Computed values

compound  space group  case  functional  remark  ∂(ε(-2/-3) − E_VBM)/∂P [meV/GPa]  d(EC − ET)/dp, -2/-3 level [meV/GPa]
zincblende ZnS  F4̄3m  V_Zn-Ag_Zn, ground-state configuration in each charge state  HSE  the pair may not be bound; an unsure charge correction; not checked against measurements  11  52